DFT results

crystal  space group  method  result
TlMo3Te3  P6_3/m, No. 176  r2SCAN+rVV10  Tl 6s orbital occupancy per atom 1.9; occupied Tl 6s band center relative to the Fermi level -5.91 eV; Tl 6p orbital occupancy per atom 1.1; Mo 4d orbital occupancy per atom 5.2; occupied Mo 4d band center relative to the Fermi level -3.07 eV; Te 5s orbital occupancy per atom 1.7
Ta2RhSe6  C2/m, No. 12  r2SCAN+rVV10  Rh 4d orbital occupancy per atom 8.1; occupied Rh 4d band center relative to the Fermi level -2.07 eV; Ta 5d orbital occupancy per atom 3.8; Se 4p orbital occupancy per atom 4.3; occupied Se 4p band center relative to the Fermi level -3.08 eV
Na5Nd4Ge4O16F  I-4, No. 82  r2SCAN  Nd 5d orbital occupancy per atom 1.2; centre of gravity of the occupied Nd 5d states with respect to the top of the valence band -2.36 eV; Ge 4s orbital occupancy per atom 0.6; centre of gravity of the occupied Ge 4s states with respect to the top of the valence band -6.14 eV; Ge 4p orbital occupancy per atom 1.0; centre of gravity of the occupied Ge 4p states with respect to the top of the valence band -3.27 eV
FrMoF6  Immm, No. 71  r2SCAN+U  Mo 4d orbital occupancy per atom 3.1; centre of gravity of the occupied Mo 4d states with respect to the top of the valence band -5.41 eV; F 2p orbital occupancy per atom 5.5; centre of gravity of the occupied F 2p states with respect to the top of the valence band -4.25 eV